First-principles data

| Compound | System | Functional | Remark | Result |
|---|---|---|---|---|
| transition state of the gas-phase reaction HfCpCl3 + Si(OCH3)(OSiH3)3 → Hf(OSi(OSiH3)3)CpCl2 + CH3Cl | singlet path; second reactant: a molecular model of a methoxy group; surface modeled: silica | ωB97X-D3(BJ) | - | C-Cl distance (forming bond) 2.54 Å; C-Cl Mayer bond order (forming bond) 0.36 |
| first-order saddle point on the gas-phase reaction path from HfCl$_{4}$ + Si(OCH$_{3}$)(OSiH$_{3}$)$_{3}$ to Hf(OSi(OSiH$_{3}$)$_{3}$)Cl$_{3}$ + CH$_{3}$Cl | singlet path; second reactant: a molecular model of a methoxy group; surface modeled: silica | ωB97X-D3(BJ) | another of the model's groups binds in the highest saddle, which may lie too low | C-Cl distance (forming bond) 2.53 Å; C-Cl Mayer bond order (forming bond) 0.38 |
| gaseous CCl2Br⁻ | singlet, anion of: bromodichloromethyl radical | ωB97X-D3(BJ) | - | C-Cl distance (center to ligand) 1.850 Å; C-Br distance 2.052 Å; Br-C-Cl angle 103 degrees; Cl-C-Cl angle 103 degrees |
| an intermediate of the gas-phase reaction WCl5 + Si(OCH3)(OSiH3)3 → W(OSi(OSiH3)3)Cl4 + CH3Cl | doublet, whose only reacting bonds are the old W-Cl and the new W-O; second reactant: a molecular model of a methoxy group; surface modeled: silica | ωB97X-D3(BJ) | - | C-Cl distance (bond that the reaction forms) 3.65 Å; C-Cl Mayer bond order (bond that the reaction forms) 0.00 |
| gaseous CClBr2⁺ | singlet, cation of: dibromochloromethyl radical | ωB97X-D3(BJ) | - | C-Cl distance 1.640 Å; C-Br distance (center to ligand) 1.800 Å; Br-C-Br angle 120 degrees; Br-C-Cl angle 120 degrees |
| transition state of the gas-phase reaction MoOCl4 + Si(OCH3)(OSiH3)3 → MoO(OSi(OSiH3)3)Cl3 + CH3Cl | singlet path; second reactant: a molecular model of a methoxy group; surface modeled: silica | ωB97X-D3(BJ) | - | C-Cl distance (forming bond) 2.54 Å; C-Cl Mayer bond order (forming bond) 0.40 |
| gaseous CCl4 | - | PBE0-D3(BJ) | - | C-Cl distance (centre to ligand) 1.763 Å; intrinsic atomic orbital charge on the central C 0.01 e; Bader charge on the central C 0.51 e |
| GeCl$_{2}$ + CH$_{3}$ → GeCl + CH$_{3}$Cl (abstraction, gas phase) | - | ωB97X-D3(BJ) | - | C-Cl distance (new bond in the second product) 1.77 Å; C-Cl Mayer bond order (new bond in the second product) 0.97; Hirshfeld charge on the C in the second product -0.08 e |